{"compound": "CdMn2ZnSe4", "space_group": "Pm", "system": "+1.5% biaxial strain in the (100) plane", "method": "PBE", "d_max from Se to its first coordination shell [angstrom]": 2.670, "strain along the (100) plane normal [%]": -1.244}
{"compound": "KFeSSe", "space_group": "Cc", "system": "+2.4% biaxial strain in the (001) plane", "method": "PBE", "remark": "not the ground state", "d_max from Se to its first coordination shell [angstrom]": 2.345, "strain along the (001) plane normal [%]": -0.860}
{"compound": "orthorhombic CoSe (cobalt(II) selenide)", "space_group": "Cmcm", "method": "PBE", "d_max from Se to its first coordination shell [angstrom]": 2.472}
{"compound": "monoclinic Pb4SSe2Te", "space_group": "Cm", "system": "(100) biaxial strain, ε = +1.5%", "method": "PBEsol", "d_max from Se to its first coordination shell [angstrom]": 3.116, "strain along the (100) plane normal [%]": -1.665}